Compound & Space group & Method & Result \\
\hline
Ca2Mo3O8 & P-1 & r2SCAN+U & root-mean-square displacement of oxygen atoms along a at 298 K 0.085 Å; root-mean-square displacement of oxygen atoms along b at 298 K 0.082 Å; √⟨u_c²⟩ of O at 298 K 0.085 Å \\
LaO$_{8}$RbW$_{2}$ & C2/m, monoclinic & r2SCAN meta-GGA & root-mean-square displacement of rubidium atoms along a at 298 K 0.102 Å; root-mean-square displacement of rubidium atoms along b at 298 K 0.136 Å; √⟨u_c²⟩ of Rb at 298 K 0.102 Å; root-mean-square displacement of lanthanum atoms along a at 298 K 0.079 Å; root-mean-square displacement of lanthanum atoms along b at 298 K 0.073 Å; √⟨u_c²⟩ of La at 298 K 0.081 Å \\
AgBaS$_{3}$Sc & P2$_{1}$/m, monoclinic & r2SCAN meta-GGA & root-mean-square displacement of silver atoms along a at 298 K 0.167 Å; root-mean-square displacement of silver atoms along b at 298 K 0.133 Å; √⟨u_c²⟩ of Ag at 298 K 0.113 Å; root-mean-square displacement of barium atoms along a at 298 K 0.111 Å; root-mean-square displacement of barium atoms along b at 298 K 0.088 Å; √⟨u_c²⟩ of Ba at 298 K 0.109 Å \\
CrMgS$_{4}$Y & Imma, orthorhombic & r2SCAN meta-GGA & root-mean-square displacement of chromium atoms along a at 298 K 0.082 Å; root-mean-square displacement of chromium atoms along b at 298 K 0.086 Å; √⟨u_c²⟩ of Cr at 298 K 0.083 Å; root-mean-square displacement of sulfur atoms along a at 298 K 0.089 Å; root-mean-square displacement of sulfur atoms along b at 298 K 0.097 Å; √⟨u_c²⟩ of S at 298 K 0.092 Å \\
ClNa$_{3}$O$_{4}$W & P4/nmm, tetragonal & r2SCAN meta-GGA & √⟨u_c²⟩ of Na at 298 K 0.128 Å; rms vibrational amplitude of sodium in a direction perpendicular to c at 298 K 0.123 Å; √⟨u_c²⟩ of W at 298 K 0.095 Å; rms vibrational amplitude of tungsten in a direction perpendicular to c at 298 K 0.087 Å; √⟨u_c²⟩ of O at 298 K 0.128 Å; rms vibrational amplitude of oxygen in a direction perpendicular to c at 298 K 0.123 Å \\
Sr2CoGe2O7 & P-421m & r2SCAN+U & √⟨u_c²⟩ of Sr at 298 K 0.094 Å; rms vibrational amplitude of strontium in a direction perpendicular to c at 298 K 0.105 Å; √⟨u_c²⟩ of Co at 298 K 0.096 Å; rms vibrational amplitude of cobalt in a direction perpendicular to c at 298 K 0.085 Å; √⟨u_c²⟩ of Ge at 298 K 0.074 Å; rms vibrational amplitude of germanium in a direction perpendicular to c at 298 K 0.082 Å \\
Y3WO6(BO3) & P63 & r2SCAN meta-GGA & √⟨u_c²⟩ of Y at 298 K 0.066 Å; rms vibrational amplitude of yttrium in a direction perpendicular to c at 298 K 0.069 Å; √⟨u_c²⟩ of W at 298 K 0.056 Å; rms vibrational amplitude of tungsten in a direction perpendicular to c at 298 K 0.059 Å; √⟨u_c²⟩ of B at 298 K 0.075 Å; rms vibrational amplitude of boron in a direction perpendicular to c at 298 K 0.071 Å \\
AlB$_{6}$O$_{18}$ScSr$_{6}$ & R$\bar{3}$, rhombohedral & r2SCAN meta-GGA & √⟨u_c²⟩ of B at 298 K 0.070 Å; rms vibrational amplitude of boron in a direction perpendicular to c at 298 K 0.074 Å; √⟨u_c²⟩ of O at 298 K 0.079 Å; rms vibrational amplitude of oxygen in a direction perpendicular to c at 298 K 0.087 Å \\
YMgRh4In2 & P4/mmm & r2SCAN meta-GGA & √⟨u_c²⟩ of Y at 298 K 0.065 Å; rms vibrational amplitude of yttrium in a direction perpendicular to c at 298 K 0.067 Å; √⟨u_c²⟩ of Mg at 298 K 0.086 Å; rms vibrational amplitude of magnesium in a direction perpendicular to c at 298 K 0.082 Å; √⟨u_c²⟩ of Rh at 298 K 0.072 Å; rms vibrational amplitude of rhodium in a direction perpendicular to c at 298 K 0.073 Å \\
Sr2LaCu2GaO7 & Ima2 & r2SCAN meta-GGA & root-mean-square displacement of strontium atoms along a at 298 K 0.076 Å; root-mean-square displacement of strontium atoms along b at 298 K 0.093 Å; √⟨u_c²⟩ of Sr at 298 K 0.093 Å; root-mean-square displacement of lanthanum atoms along a at 298 K 0.070 Å; root-mean-square displacement of lanthanum atoms along b at 298 K 0.066 Å; √⟨u_c²⟩ of La at 298 K 0.065 Å \\
O$_{4}$Sn$_{3}$ & P4$_{2}$/mbc, tetragonal & r2SCAN meta-GGA & √⟨u_c²⟩ of Sn at 298 K 0.091 Å; rms vibrational amplitude of tin in a direction perpendicular to c at 298 K 0.104 Å; √⟨u_c²⟩ of O at 298 K 0.087 Å; rms vibrational amplitude of oxygen in a direction perpendicular to c at 298 K 0.119 Å \\
CoPtIrO6 & P-31c & r2SCAN+U & √⟨u_c²⟩ of Co at 298 K 0.082 Å; rms vibrational amplitude of cobalt in a direction perpendicular to c at 298 K 0.069 Å; √⟨u_c²⟩ of Pt at 298 K 0.063 Å; rms vibrational amplitude of platinum in a direction perpendicular to c at 298 K 0.053 Å; √⟨u_c²⟩ of Ir at 298 K 0.064 Å; rms vibrational amplitude of iridium in a direction perpendicular to c at 298 K 0.053 Å \\
ZnMn$_{3}$O$_{7}$·3H$_{2}$O & R$\bar{3}$, rhombohedral & r2SCAN+U+rVV10 & √⟨u_c²⟩ of Zn at 298 K 0.096 Å; rms vibrational amplitude of zinc in a direction perpendicular to c at 298 K 0.083 Å; √⟨u_c²⟩ of Mn at 298 K 0.081 Å; rms vibrational amplitude of manganese in a direction perpendicular to c at 298 K 0.054 Å; √⟨u_c²⟩ of O at 298 K 0.095 Å; rms vibrational amplitude of oxygen in a direction perpendicular to c at 298 K 0.085 Å \\
K2CoV2O7 & P-421m & r2SCAN+U & √⟨u_c²⟩ of K at 298 K 0.134 Å; rms vibrational amplitude of potassium in a direction perpendicular to c at 298 K 0.158 Å; √⟨u_c²⟩ of Co at 298 K 0.129 Å; rms vibrational amplitude of cobalt in a direction perpendicular to c at 298 K 0.097 Å; √⟨u_c²⟩ of V at 298 K 0.105 Å; rms vibrational amplitude of vanadium in a direction perpendicular to c at 298 K 0.096 Å \\
B$_{4}$Rh$_{5}$Sr$_{2}$ & Fmmm, orthorhombic & r2SCAN meta-GGA & root-mean-square displacement of strontium atoms along a at 298 K 0.085 Å; root-mean-square displacement of strontium atoms along b at 298 K 0.075 Å; √⟨u_c²⟩ of Sr at 298 K 0.081 Å; root-mean-square displacement of rhodium atoms along a at 298 K 0.058 Å; root-mean-square displacement of rhodium atoms along b at 298 K 0.066 Å; √⟨u_c²⟩ of Rh at 298 K 0.064 Å \\
GaO$_{3}$Pr & Pnma, orthorhombic & r2SCAN meta-GGA & root-mean-square displacement of oxygen atoms along a at 298 K 0.079 Å; root-mean-square displacement of oxygen atoms along b at 298 K 0.076 Å; √⟨u_c²⟩ of O at 298 K 0.075 Å \\
O$_{5}$TaV & P2$_{1}$/c, monoclinic & r2SCAN meta-GGA & root-mean-square displacement of tantalum atoms along a at 298 K 0.073 Å; root-mean-square displacement of tantalum atoms along b at 298 K 0.069 Å; √⟨u_c²⟩ of Ta at 298 K 0.074 Å; root-mean-square displacement of vanadium atoms along a at 298 K 0.069 Å; root-mean-square displacement of vanadium atoms along b at 298 K 0.072 Å; √⟨u_c²⟩ of V at 298 K 0.074 Å \\
MgO$_{4}$PtZn & Imma, orthorhombic & r2SCAN meta-GGA & root-mean-square displacement of magnesium atoms along a at 298 K 0.069 Å; root-mean-square displacement of magnesium atoms along b at 298 K 0.070 Å; √⟨u_c²⟩ of Mg at 298 K 0.073 Å; root-mean-square displacement of zinc atoms along a at 298 K 0.085 Å; root-mean-square displacement of zinc atoms along b at 298 K 0.067 Å; √⟨u_c²⟩ of Zn at 298 K 0.075 Å \\
Ag$_{2}$GeK$_{2}$S$_{4}$ & Fddd, orthorhombic & r2SCAN meta-GGA & root-mean-square displacement of germanium atoms along a at 298 K 0.112 Å; root-mean-square displacement of germanium atoms along b at 298 K 0.118 Å; √⟨u_c²⟩ of Ge at 298 K 0.119 Å; root-mean-square displacement of sulfur atoms along a at 298 K 0.135 Å; root-mean-square displacement of sulfur atoms along b at 298 K 0.137 Å; √⟨u_c²⟩ of S at 298 K 0.144 Å \\
BaVO3 & P1 & r2SCAN+U & root-mean-square displacement of barium atoms along a at 298 K 0.077 Å; root-mean-square displacement of barium atoms along b at 298 K 0.076 Å; √⟨u_c²⟩ of Ba at 298 K 0.087 Å; root-mean-square displacement of vanadium atoms along a at 298 K 0.070 Å; root-mean-square displacement of vanadium atoms along b at 298 K 0.073 Å; √⟨u_c²⟩ of V at 298 K 0.066 Å \\
NASICON-type AgO$_{12}$P$_{3}$Ti$_{2}$ & - & r2SCAN meta-GGA & √⟨u_c²⟩ of O at 298 K 0.114 Å; rms vibrational amplitude of oxygen in a direction perpendicular to c at 298 K 0.117 Å \\
O$_{6}$SnSr$_{4}$ & R$\bar{3}$c, rhombohedral & r2SCAN meta-GGA & √⟨u_c²⟩ of Sr at 298 K 0.079 Å; rms vibrational amplitude of strontium in a direction perpendicular to c at 298 K 0.085 Å; √⟨u_c²⟩ of Sn at 298 K 0.056 Å; rms vibrational amplitude of tin in a direction perpendicular to c at 298 K 0.063 Å; √⟨u_c²⟩ of O at 298 K 0.082 Å; rms vibrational amplitude of oxygen in a direction perpendicular to c at 298 K 0.092 Å \\
Br$_{4}$Li$_{2}$Mg & Cmmm, orthorhombic & r2SCAN meta-GGA & root-mean-square displacement of bromine atoms along a at 298 K 0.130 Å; root-mean-square displacement of bromine atoms along b at 298 K 0.127 Å; √⟨u_c²⟩ of Br at 298 K 0.125 Å \\
Na$_{3}$ScSe$_{6}$Y$_{2}$ & C2/m, monoclinic & r2SCAN+rVV10 & root-mean-square displacement of scandium atoms along a at 298 K 0.090 Å; root-mean-square displacement of scandium atoms along b at 298 K 0.090 Å; √⟨u_c²⟩ of Sc at 298 K 0.103 Å; root-mean-square displacement of selenium atoms along a at 298 K 0.091 Å; root-mean-square displacement of selenium atoms along b at 298 K 0.091 Å; √⟨u_c²⟩ of Se at 298 K 0.095 Å \\